Computed values

According to HSE06+BSE, KScO₂ (R3m) has a binding energy of the lowest zero-momentum exciton of 1.191 eV, a lowest bright exciton energy of 5.040 eV and a refractive index n at 589 nm with electron-hole interaction of 1.978.
At the HSE06+BSE level, BeS (P3̄m1) shows a binding energy of the lowest zero-momentum exciton of 0.645 eV, a lowest bright exciton energy of 5.380 eV and a refractive index n at 589 nm with electron-hole interaction of 2.331.
According to HSE06+BSE, Hf₂TiSiO₈ (I4̄m2) has a binding energy of the lowest zero-momentum exciton of 0.592 eV, a lowest bright exciton energy of 4.747 eV and a refractive index n at 589 nm with electron-hole interaction of 2.114.
At the HSE06+BSE level, CsRbInGaO4 (I-4) shows a binding energy of the lowest zero-momentum exciton of 0.585 eV, a lowest bright exciton energy of 3.392 eV and a refractive index n at 589 nm with electron-hole interaction of 1.962.
According to HSE06+BSE, Na₂LaO₆I (R3̄) (ε_biax = +1% in the (112̄0) plane) (remark: doubtful) has a binding energy of the lowest zero-momentum exciton of 1.621 eV and a refractive index n at 589 nm with electron-hole interaction of 1.910.
At the HSE06+BSE level, Fr₂AgGaF₆ (Fm3̄m) (ε_biax = +1.5% in the (111) plane) shows a binding energy of the lowest zero-momentum exciton of 2.300 eV.
According to HSE06+BSE, YHf2NbO8 (I-4) has a binding energy of the lowest zero-momentum exciton of 0.692 eV, a lowest bright exciton energy of 4.417 eV and a refractive index n at 589 nm with electron-hole interaction of 2.253.
According to HSE06+BSE, double perovskite Ba₂InTaO₆ has a binding energy of the lowest zero-momentum exciton of 1.184 eV, a lowest bright exciton energy of 5.243 eV and a refractive index n at 589 nm with electron-hole interaction of 2.129.
According to HSE06+BSE, LaTaO₄ (C2/c) (remark: doubtful) has a binding energy of the lowest zero-momentum exciton of 0.813 eV, a lowest bright exciton energy of 5.040 eV and a refractive index n at 589 nm with electron-hole interaction of 2.157.
According to G0W0+BSE, Ca₄N₂ClI (P6̄m2) has a binding energy of the lowest zero-momentum exciton of 0.673 eV, a lowest bright exciton energy of 3.300 eV and a refractive index n at 589 nm with electron-hole interaction of 2.319.
At the G0W0+BSE level, Cs₂FBr (R3̄m) shows a binding energy of the lowest zero-momentum exciton of 1.053 eV, a lowest bright exciton energy of 6.082 eV and a refractive index n at 589 nm with electron-hole interaction of 1.625.
At the HSE06+BSE level, BaSrZr₂O₆ (R3) shows a binding energy of the lowest zero-momentum exciton of 0.910 eV, a lowest bright exciton energy of 5.307 eV and a refractive index n at 589 nm with electron-hole interaction of 2.066.
At the HSE06+BSE level, CuBO₂ (C2/c) shows a binding energy of the lowest zero-momentum exciton of 1.036 eV, a lowest bright exciton energy of 2.666 eV and a refractive index n at 589 nm with electron-hole interaction of 2.076.
At the HSE06+BSE level, MgNb2O6 (C2/m) (on the lattice of MgV2O6) shows a binding energy of the lowest zero-momentum exciton of 1.716 eV, a lowest bright exciton energy of 3.926 eV and a refractive index n at 589 nm with electron-hole interaction of 2.036.
According to HSE06+BSE, 2H-CdI₂ has a binding energy of the lowest zero-momentum exciton of 0.539 eV and a refractive index n at 589 nm with electron-hole interaction of 2.508. When CdI2 (phase not stated) is measured, the exciton binding energy is 0.17 eV (single crystal, metastable exciton X1 near 6 eV, above the fundamental edge, reflectivity) and the refractive index is 2.7 (at 600 nm).
At the G0W0+BSE level, MgSc2GeO6 (R3) shows a binding energy of the lowest zero-momentum exciton of 0.741 eV, a lowest bright exciton energy of 6.677 eV and a refractive index n at 589 nm with electron-hole interaction of 1.992.